* hexagonal CoMnGe (P63/mmc, hexagonal), (11-20) surface, 8.2 Å film: GGA-PBE average nearest-neighbour interatomic distance 2.409 Å, film thickness t from the outermost nuclear positions 6.477 Å, minimum distance between any two atoms 2.304 Å
* ordered In0.25Ga0.75S (P3m1, trigonal), neutral missing gallium atom (V(Ga)) (site 2 of 3), 32-atom cell, from the pure elements: MACE-MPA-0+D3(BJ) (machine-learned potential) formation energy E_f 3.03 eV
* Ta3ZrHf2N6 (P-62m, hexagonal): GGA-PBE electronic density of states near the Fermi level (within about 0.4 eV) 0.349 states/eV per atom
* α-cristobalite GeO2 (P41212), (100) surface, 5.0 Å film: PBEsol+D3(BJ) computed smallest valence-to-conduction band gap at the same k-point 3.647 eV [experimental value: bulk GeO2 (rutile, P42/mnm): optical gap 5.35 eV (direct-allowed transition)]
* IrCu (P4/mmm, tetragonal): PET-OMat-S (machine-learned potential) volume per atom 13.4 Å^3/atom
* Ga2Zn2K (P4/nmm, tetragonal): SevenNet-l3i5 (machine-learned potential) volume per atom 22.6 Å^3/atom
* In2PdAg5Au2 (Pm, monoclinic): LAK (remark: doubtful: it includes the strain energy of another functional's geometry) E_form 0.06 eV atom⁻¹
* MoNbSSe3 (P3m1, trigonal): optB88-vdW (remark: doubtful) electronic density of states near the Fermi level (within about 0.4 eV) 0.431 states/eV per atom
* Ge2SnSiO8 (Pmmm, orthorhombic): GGA-PBEsol average distance between Sn and its 6 nearest neighbours 2.010 Å
* HfMg (R-3m, rhombohedral), neutral missing hafnium atom (V(Hf)), 32-atom cell: r2SCAN meta-GGA mean outward relaxation of the nearest neighbours around the defect 0.011 Å, maximum atomic displacement in the host lattice 0.059 Å
* w-BN (P63mc, hexagonal), neutral missing nitrogen atom (V(N)), 48-atom cell, N-rich: r2SCAN meta-GGA formation energy E_f 8.19 eV
* Hf4Zr3TiS16 (P-3m1): MACE-MPA-0+D3(BJ) (machine-learned potential) volume per atom 21.5 Å^3/atom
* ordered Sn0.5Ge0.5Te (R3m, rhombohedral), (11-20) surface, 8.6 Å film: GGA-PBEsol ionisation energy 4.52 eV
* PbF2 (Fm-3m), Ba substituting for Pb, 1 in 8: MACE-MPA-0 (machine-learned potential) ΔE_sub -4.36 eV
* WMoN2 (P3m1), neutral C interstitial, 36-atom cell, from the pure elements: PET-OMat-S (machine-learned potential) formation energy E_f 1.20 eV
* AlZr3HfScN2 (P3m1, trigonal): PBE+rVV10L electronic density of states near the Fermi level (within about 0.4 eV) 0.666 states/eV per atom
* Ga4Al2As5N (Pm), neutral Al vacancy (next to 1 N), 24-atom cell, from the pure elements: r2SCAN meta-GGA formation energy E_f 3.73 eV
* CdV2O6 (C2/m): r2SCAN meta-GGA minimum distance between any two atoms 1.639 Å
* NiPtGeSi (P4mm, tetragonal), (110) surface, 9.5 Å film: GGA-PBE average nearest-neighbour interatomic distance 2.423 Å, film thickness t from the outermost nuclear positions 7.371 Å, minimum distance between any two atoms 2.357 Å
* PdSeS (Pca21, orthorhombic), (010) surface, 11.4 Å film: optB88-vdW (remark: doubtful: it includes the strain energy of another functional's geometry) surface energy γ 0.85 J m-2
* Li2TaNbO6 (Amm2), (010) surface, 6.6 Å film: GGA-PBE surface energy γ 0.11 J m-2
* Pt2B (P63/mmc, hexagonal), iridium incorporated on the platinum sublattice (Ir(Pt)), 6.25% Ir: GGA-PBE electronic density of states near the Fermi level (within about 0.4 eV) 0.513 states/eV per atom
* TiNbO4 (Cmmm), (100) surface, 6.6 Å film: r2SCAN meta-GGA surface energy γ 0.69 J m-2
* ordered Hf0.5Zr0.5O2 (I41/a, tetragonal), (110) surface, 5.4 Å film: HSE03 computed E_gap 4.07 eV